First-principles data

crystal  space group  system  theory  remark  result
NbPtSe2Te2  Pm  -  PBE+D3(BJ)  -  D(E) averaged from about 0.2 eV below to about 0.2 eV above E_F 0.569 states/eV per atom
CrFeCoSi  F-43m  -  r2SCAN meta-GGA  doubtful  D(E) averaged from about 0.2 eV below to about 0.2 eV above E_F 0.454 states/eV per atom; Fermi velocity averaged over the Fermi surface 2.401 10⁵ m/s; spin polarisation of the electronic states near the Fermi level 87.48 %; max. atomic spin moment m_s 2.860 Bohr magnetons
RhCu  Cmmm  pressurized to 12 GPa  revTPSS  -  D(E) averaged from about 0.2 eV below to about 0.2 eV above E_F 1.185 states/eV per atom; Fermi velocity averaged over the Fermi surface 3.641 10⁵ m/s
ZrLi  P4/nmm  -  r2SCAN+rVV10  -  D(E) averaged from about 0.2 eV below to about 0.2 eV above E_F 0.601 states/eV per atom; Fermi velocity averaged over the Fermi surface 2.981 10⁵ m/s